HSE06 hybrid DFT gives a N–S defect pair (NAs–SAs) in GaAs (gallium arsenide) (charge 0, spin 1/2, about Cs symmetry, nucleus: S with 4 Ga at 2.42 to 2.72 Å, part of the defect, 2.72 Å from the atom with the most spin) (remark: this charge is never the stable one; probably depends on the cell's size; the isotropic part lacks core polarization) an isotropic component of the sulfur-33 hyperfine interaction of 74.4 MHz and an anisotropic ³³S hyperfine parameter b (A∥ = a + 2b) of 2.62 MHz.